PBEsol ΔSCF on r2SCAN+rVV10 geometries run on α-cristobalite SiO2(101) with 4.9 single silanols per nm², C atom (in C7H9Ru; bonded to 2 H and 2 C) of the adsorbed product of the step O-H* + Ru(EtCp)(dmpd) → O-Ru(EtCp)* + Hdmpd (dmpd = 2,4-dimethylpentadienyl), coverage 0.61 per nm² (remark: its lab check passed, but had no case like this; the product may have lower forms) finished: C 1s XPS binding energy referred to the vacuum level of the surface before adsorption and calibrated to a single measured peak = 290.64 eV